First-principles data

Crystal, Space group, System, Theory, Result
ordered Ge0.1Si0.9, "R3m, No. 160", -1.6% uniaxial deformation along [0001], GGA-PBEsol, mean transverse strain 0.299 %
Ca2RuNbO6, "I4/m, No. 87", -, SevenNet-l3i5 (machine-learned potential), volume 12.3 Å³ per atom